Computed values

At the RPBE//rev-vdW-DF2 level, the molybdenum (321) surface with adsorbed CH₃C (1.11 nm² cell) shows an E_f per adsorbate at 9.9 nm⁻² (average, referenced to CH₄(g) and H₂(g)) of 2.25 eV and an E_f per adsorbate at 10.8 nm⁻² (average, referenced to CH₄(g) and H₂(g)) of 2.46 eV.
According to r²SCAN+rVV10//rev-vdW-DF2, an adsorbate layer of CH₃O on Si-terminated C54-type TiSi₂(111) (1.36 nm² cell) (remark: not checked against measurements; the surface itself rearranges) has a mean formation energy per adsorbate at 2.9 per nm², referenced to CH₄(g), H₂O(g) and H₂(g) of 0.01 eV, a mean formation energy per adsorbate at 5.9 per nm², referenced to CH₄(g), H₂O(g) and H₂(g) of 0.03 eV, a mean formation energy per adsorbate at 7.3 per nm², referenced to CH₄(g), H₂O(g) and H₂(g) of 0.06 eV, a mean formation energy per adsorbate at 8.1 per nm², referenced to CH₄(g), H₂O(g) and H₂(g) of 0.09 eV and a mean formation energy per adsorbate at 8.8 per nm², referenced to CH₄(g), H₂O(g) and H₂(g) of 0.12 eV.
According to r²SCAN+rVV10//rev-vdW-DF2, an adlayer of acac on Ru(10-15) (1.35 nm² cell, acac: acetylacetonate) (remark: not checked against measurements; a forced packing, past saturation) has a mean formation energy per adsorbate at 5.2 per nm², referenced to CH₄(g), H₂O(g) and H₂(g) of 5.11 eV.